Calculated properties

1. amorphous-phase InGaZnO₄, O atom (bonded to 1 In and 3 Zn; 2.83 Å from the defect) at an O vacancy holding one H (charge +1; as H on metal; the missing O was bonded to 3 In; nearest metals In at 2.0 Å, In at 2.1 Å, In at 2.3 Å, Zn at 3.1 Å and In at 3.1 Å): DFT (r2SCAN) (remark: not checked against measurements; a learned potential made the glass; without the cell's charged background, about 0.2 eV higher per unit of positive charge; with the core hole its sign may differ) O 1s BE shift (initial state only) vs. mean O BE of the defect-free film 0.14 eV, initial-state O 1s core-level binding energy shift relative to the same atom in the defect-free structure -0.06 eV
2. bare C54-TiSi2(001), Cl atom (bonded to Ti of the surface) of reacted TiCl4 (split into Cl3Ti (on Si and Ti) and Cl (on Ti)), coverage 0.64 per nm²: r2SCAN ΔSCF on r2SCAN+rVV10 geometries (remark: its lab check passed, but had no case like this; the thin slab distorts; the surface is metastable, as it has a lower form; other products may be lower) Cl 2p3/2 core-electron binding energy (CEBE) from EF on a scale anchored to one measured line 198.07 eV
3. fourth transition state in the aqueous cleavage of the Si-N bond of Si(NH2)3-NHSiH3 (a cluster model of silicon nitride) by HF with H3PO4, 3 further explicit waters, etchant at 1 mol/L, its parts already together, associative path; at this point: H transfer: ωB97M-V/SMD//B3LYP-D4 Si–N(leaving group) Wiberg bond index 0.68, charge of the central Si in Knizia's intrinsic atomic orbital scheme 1.78 e, q_IAO(leaving N) -1.20 e
4. wurtzite gallium nitride in P6₃mc, #186, native nitrogen interstitial (Nᵢ), net spin 1 μB at charge +2 and 2 μB at charge +1: hybrid DFT (HSE06) (remark: such values missed their lab check) E(q = +2, Req of q = +1) − E(q = +2, Req of q = +2) 0.85 eV, SHR in charge state +2, from the geometry of charge state +1 24, effective phonon frequency ħΩ for charge state +2 in the +2/+1 configuration coordinate diagram 32 meV, E(q = +1, Req of q = +2) − E(q = +1, Req of q = +1) 1.10 eV, SHR in charge state +1, from the geometry of charge state +2 27, effective phonon frequency ħΩ for charge state +1 in the +2/+1 configuration coordinate diagram 38 meV
5. HfO2 in Pca21, Al migration by the interstitial mechanism, path: the lowest for long-range travel along one line, charge +1: hybrid DFT (HSE06) (remark: not checked against measurements) activation energy for migration 2.19 eV, migration volume (positive if pressure raises the barrier) 6.8 Å^3, biaxial strain sensitivity of the activation energy for migration, (001) plane, tension positive -150 meV/%, strain coefficient of the migration energy under uniaxial tension along [100] -142 meV/%
6. alpha-Al2O3 in R-3c, Si on Al's site next to a vacancy of Al, charge +1, spin 3/2, about C3 symmetry, nucleus: Al with 6 O at 1.85 to 1.96 Å, 4.0 Å from the atom with the most spin, mean of 3 alike: r2SCAN on HSE06 geometries (remark: the ground state is unsure) quadrupole coupling constant CQ(²⁷Al) 3.05 MHz, Voronoi atomic spin population ρ 0.006 electrons
7. orthorhombic (Pca2_1) Hf₀.₅Zr₀.₅O₂(001) ferroelectric capacitor with Ti-terminated TiN(111) electrodes at zero bias, 8 cation planes thick, ordered alloy, rock-salt TiN strained to fit the film, abrupt single-domain model, polarization counted from cubic fluorite, with 1/2 O added for each outermost cation at its top interface, at the bottom electrode: PBEsol with a finer k-mesh on r2SCAN+rVV10 geometries (remark: the same calculation in r2SCAN+rVV10 missed its lab check; includes any change in the interface's bonding) change in electron Schottky barrier height on polarization reversal (P away from minus toward the electrode) 0.27 eV
8. bare Cu(111) surface, isopropoxodimethylaluminium adsorbed on a full inhibitor layer of acetylacetone (enol) (bound by Hacac → C5H7O2* + ½ H2; 2.7 per nm²), 1.48 nm² cell: transition-state theory on rev-vdW-DF2//r2SCAN+rVV10 (remark: not checked against measurements; the inhibitors move aside, over an unknown barrier; with estimated vibrations) Ea(molecular desorption, 250 °C) in the Arrhenius rate law 1.21 eV, log10 of the rate constant for non-dissociative desorption in s⁻¹ at 150 °C 4.2, log10 of the rate constant for non-dissociative desorption in s⁻¹ at 250 °C 7.0, log10 of the rate constant for non-dissociative desorption in s⁻¹ at 350 °C 8.8
9. bixbyite indium oxide in Ia3̄, #206, vacancy–tin defect pair (V_In–Sn_In), charge -2, on the In site with 6 O at 2.18 Å and the In site with 6 O at 2.13 to 2.23 Å: DFT (r2SCAN) Bader charge of one O atom 3.6 Å from the defect center -1.30 e, mean Bader charge per atom for 2 O atoms lying 3.9 Å from the defect center -1.25 e, mean Bader charge per atom for 2 In atoms lying 4.4 Å from the defect center 1.93 e, Bader charge of one In atom 5.0 Å from the defect center 1.93 e
10. SiO₂/Si₀.₇₅Ge₀.₂₅(110) strained to Si, O atom (bonded to 2 Si at 1.61 to 1.62 Å with an angle of 153°; 2.5 Å from the defect's centre; 4.9 Å into the amorphous SiO2 from the interface) at an O vacancy (charge 0; 5.5 Å into the amorphous SiO2 from the interface) in a stack: PBEsol ΔSCF on HSE06 geometries (remark: atoms' shifts narrowly missed their lab check; one small model of the interface) defect-induced shift in the O 1s binding energy of the same atom -0.12 eV, O 1s core-level shift in the initial-state approximation, with respect to the same atom in the absence of the defect 0.14 eV, core-hole screening contribution to the O 1s shift with respect to the same atom in the absence of the defect -0.26 eV
11. a-In–Ga–Zn–O with cation ratio In:Ga:Zn = 10:1:1, In atom (bonded to 4 O; 2.94 Å from the defect) at interstitial H (charge +1; as a hydroxyl; nearest metals In at 2.5 Å, In at 2.7 Å, Zn at 2.7 Å, In at 2.9 Å and In at 3.1 Å): LAK on r2SCAN geometries (remark: such values missed their lab check, which had only other elements; a learned potential made the glass) QCC C_Q for In-115 -70 MHz
12. a-In–Ga–Zn–O with cation ratio In:Ga:Zn = 1:3:2, O atom (bonded to 2 Ga and 2 Zn; to 2 Ga and 1 Zn without the defect; 3.13 Å from the defect) at an O vacancy holding one H (charge -1; as H on metal; the missing O was bonded to 1 In, 1 Ga and 1 Zn; nearest metals Zn at 1.8 Å, In at 2.3 Å, Ga at 2.8 Å, Zn at 3.2 Å and Ga at 3.5 Å): DFT (r2SCAN) (remark: such values missed their lab check; a learned potential made the glass; metals trap two of the electrons, and in HSE06 such forms are almost never as stable as charge +1; includes a lasting rearrangement of the glass) ¹⁷O quadrupolar coupling constant C_Q 4.34 MHz, η (EFG) 0.20
13. gas-phase protolysis NiCp2 + HCl → NiCpCl + CpH: transition-state theory with Eckart tunneling on ωB97M-V//ωB97X-D3(BJ) (remark: this method missed its lab check on rates; part of the path wasn't followed, so the barrier may be higher) log10 P_rxn (per collision, T = 100 °C, high-pressure limit) -11.0, log10 P_rxn (per collision, T = 200 °C, high-pressure limit) -9.3, log10 P_rxn (per collision, T = 300 °C, high-pressure limit) -8.2, log10 P_rxn (per collision, T = 400 °C, high-pressure limit) -7.4
14. *Ir(CH₂CHCH₂)₂ + *H → *Ir(CH₂CHCH₂) + *CH₃CHCH₂ on the mixed Al/Ir-terminated IrAl(110) surface: r2SCAN+rVV10//rev-vdW-DF2 (remark: the same calculation in rev-vdW-DF2 missed its lab check; a bond is so stretched that an adsorbate may be little more than its pieces; the path may not begin at the reactant's pose) ETS − EIS, with the reactants adsorbed separately as the initial state 0.98 eV
15. N on O's site in amorphous Ga-Zn oxide (Ga:Zn = 1:5), charge +1, as N bonded to an O, with O bonded to Zn at 2.00 Å, Zn at 2.15 Å, Zn at 2.48 Å, and N bonded to Zn at 1.89 Å, Ga at 1.93 Å, Zn at 1.98 Å: DFT (r2SCAN) (remark: a learned potential made the glass) R_O-N 1.545 Å, highest defect-mode frequency in the harmonic, fixed-host approximation 743 cm^-1, Bader charge q_Bader of that O -0.86 e, Bader charge q_Bader of that N -0.91 e
16. clean AlN(0001)-(2×2) surface with Al adatoms, reaction NH3(g) → NH2* + H* (dissociative adsorption; NH2 goes to the Al rest atom and H to the Al adatom) at an adatom and the nearest rest atom (bare Al and bare Al), 1.00 nm² cell: transition-state theory on rev-vdW-DF2//r2SCAN+rVV10 (remark: r2SCAN+rVV10 missed its lab check on barriers) log10 surface reaction rate constant (s⁻¹, from the adsorbed state, 1100 °C) 10.3, log10 surface reaction rate constant (s⁻¹, from the adsorbed state, 1350 °C) 10.7, log10 surface reaction rate constant (s⁻¹, from the adsorbed state, 1600 °C) 11.0
17. gas-phase reaction InEtCl2 → InEtCl + Cl: PBE0-D3(BJ) reactant In-Cl distance to the leaving group 2.332 Å, summed Wiberg-Mayer bond order to the departing ligand 0.88, relaxed bond stiffness (inverse compliance) of the bond being cleaved 196 N/m, sum of Bader atomic charges over the leaving ligand in the reactant -0.61 e, electronic dissociation energy to frozen fragments 393 kJ mol⁻¹
18. reaction CH₃C(C)C(C)CH₃* + O* → CH₃C(C)C(C)CH₂* + OH* on the Ru(101̄1) surface: rev-vdW-DF2 C-H bond length in the transition state (breaking bond) 1.56 Å, H-O bond length in the transition state (forming bond) 1.11 Å, ν_imag of the transition state (magnitude, slab frozen) 624 cm^-1, net charge on the adsorbate at the saddle point (Bader partitioning) -1.71 e, ZPE difference between transition state and initial state -0.13 eV
19. wz-AlN:Ca,Hf with 16.7% Ca and 16.7% Hf as percentages of all cation sites, (0001) film at 0% biaxial strain, one quasi-random Al32Ca8Hf8N48 cell: DFT (LDA) (remark: not checked against measurements) lattice parameter a 3.277 Å, unit-cell dimension along the c axis 5.083 Å
20. argon–vanadium neutral-atom pair in isolation, lowest electronic state found, spin-unrestricted: scalar-relativistic r2SCAN N↑ − N↓ at 0.2 Å separation 1, N↑ − N↓ at 0.25 Å separation 3, N↑ − N↓ at 0.3 Å separation 1, N↑ − N↓ at 0.35 Å separation 3, N↑ − N↓ at 0.4 Å separation 3, N↑ − N↓ at 0.45 Å separation 1
21. HfO₂:Sn (Pca2₁, Sn on 6.25% of cation sites), (111) film at 0% biaxial strain, one quasi-random Hf30Sn2O64 cell: r2SCAN+rVV10 mean Bader net atomic charge on tin 2.60 e, mean Bader net atomic charge on hafnium 2.73 e, mean Bader net atomic charge on oxygen -1.36 e
22. dissociation of adsorbed CH₃CH(CH₂)NC(CH₃)NCH(CH₃)CH₃ into adsorbed CH₃CH(CH)NC(CH₃)NCH(CH₃)CH₃ and H on the Al/Co-terminated CoAl(110) surface: harmonic transition-state theory on r2SCAN+rVV10//rev-vdW-DF2 (remark: the same calculation in rev-vdW-DF2 missed its lab check on barriers; the program warned about an electronic state; the slab's lower magnetic state isn't used) log10 of the forward rate constant in s⁻¹ at 200 °C 10.2, log10 of the forward rate constant in s⁻¹ at 300 °C 10.7, log10 of the forward rate constant in s⁻¹ at 400 °C 11.1, log₁₀(k_−1/s⁻¹), reverse step, per site with θ = 1 for each reacting adsorbate, T = 300 °C 7.7
23. alpha-silicon nitride, gold substitutional on silicon (Au_Si), on the 6c site with 4 N neighbours at a mean 1.74 Å: hybrid DFT (HSE06) (remark: spin-orbit coupling matters here, and is left out; less sure for a partly filled d or f shell; the carriers may be the host's own; a charge may not be stable; the host's gap may be too narrow) trap level Et − Ev (3+/+) 0.35 eV, trap depth Ec − Et (3+/+) 5.78 eV
24. tetragonal Hf₀.₅Zr₀.₅O₂:Y,P (P42/nmc, 9.38% Y and 9.38% P relative to all cations), stress-free, one quasi-random Hf13Zr13Y3P3O64 cell: DFT (r2SCAN) (remark: the same calculation in r2SCAN+rVV10 missed its lab check; the tetragonal cell is distorted, and is tetragonal only on average) mean static dielectric constant at fixed strain 34.2, smallest principal static relative permittivity, strain-clamped 24.2, ε2^S (static, ε1^S ≤ ε2^S ≤ ε3^S, principal values) 30.9, highest principal static k value at fixed strain 47.6
25. SiH₃(OAc) → SiH₃ + OAc (gas phase): B2GP-PLYP-D3(BJ)//ωB97X-D3(BJ) (remark: not checked against measurements) bond dissociation energy at 0 K 4.83 eV
26. insertion GeCl₄(g) + SiF₂(g) → GeCl₃SiClF₂(g): PBE0-D3(BJ)//ωB97X-D3(BJ) enthalpy of reaction at 298 K -188.8 kJ mol⁻¹
27. PF₃ adsorbed on the Rh(111) surface: rev-vdW-DF2 nearest surface Rh distance from adsorbate P 2.14 Å, F–P bond distance in the adsorbate 1.58 Å
28. fluorinated (101̄0) facet of wurtzite-phase ZnO carrying 11.9 F per square nanometre, reaction Zn* + 2 F* + 2 CO(g) → Zn vacancy + ZnF2(CO)2(g) at a top Zn atom (originally bonded to 4 F and 1 O), 1.34 nm² cell: RPBE//r2SCAN+rVV10 (remark: not checked against measurements; the surface is metastable, as it has a lower form) ΔE_rxn per atom removed (overall reaction) 1.28 eV
29. wz-GaN:Mg,Si with 16.7% Mg and 16.7% Si as percentages of all cation sites, (0001) film at 0% biaxial strain, one quasi-random Ga32Mg8Si8N48 cell: HSE06 on r2SCAN+rVV10 geometries (remark: this method missed its lab check) theoretical band gap (counting any defect levels) 3.03 eV
30. amorphous SiO₂ film surface with an areal OH density of 4.1/nm², reaction [C2H3O2]* + Hf(NEtMe)4 → NEtMe* + [C2H3O2]Hf(NEtMe)3 (Hf(NEtMe)4 = tetrakis(ethylmethylamido)hafnium) at a full inhibitor layer of acetic acid (bound by AcOH + OH* → C2H3O2* + H2O; 3.4 per nm²), 1.45 nm² cell: r2SCAN+rVV10 (remark: not checked against measurements; one patch of a glass that a learned potential made; the slab has a lower form) reaction energy with the products still adsorbed, referenced to the separated reactants -1.58 eV, reaction energy to the fully separated products, referenced to the separated reactants -0.64 eV
31. bare W(110) surface, full inhibitor layer of 3-hexyne (bound by hexyne → C6H9* + ½ H2), 1.48 nm² cell, 3.4 molecules per nm²: RPBE//r2SCAN+rVV10 (remark: r2SCAN+rVV10 missed its lab check on layers' densities and losses) total reaction energy of the layer divided by its number of molecules -1.57 eV, ΔEr of re-attaching the weakest-held molecule -0.25 eV
32. zinc-blende ZnTe, copper substitutional on zinc (Cu_Zn), with the pure elements as reservoirs: hybrid DFT (HSE06) (remark: not checked against measurements) ΔHf (EF = E_VBM + Eg/2) 0.55 eV, stable charge state q at midgap EF -1 e, defect formation energy at the valence band maximum (q = 0) 1.44 eV, defect formation energy at the valence band maximum (q = -1) 1.71 eV